Simulation summary

Calculations on Va(C) in 8H-silicon carbide (2b position, fractional coordinates 1/3, 2/3, 0.22) with DD-RSH-CAM yield an emission width at 300 K (hole capture at charge +1) of 0.52 eV.
With HSE, we obtain for a random alloy of Mo(S1−xOx)2 (x = 0.2565) (R3m) a calculated band gap with spin-orbit coupling of 1.45 eV, a least direct gap at the points calculated of 2.32 eV and a calculated gap bowing of -0.50 eV.
Calculations on a vacancy of O next to interstitial H in Si2N2O (Cmc21) with HSE (remark: the atom fills the vacancy) yield a binding energy (positive if they attract) (Fermi level at mid-gap) of 0.82 eV and a binding energy (positive if they attract) (between neutral defects) of 1.36 eV.
With r2SCAN+rVV10 with HSE06 band edges, we obtain for N on S's site in Cd2SeS (P3m1) a transition level above valence band (0/-1) of 0.30 eV and a transition level below conduction band (0/-1) of 1.43 eV.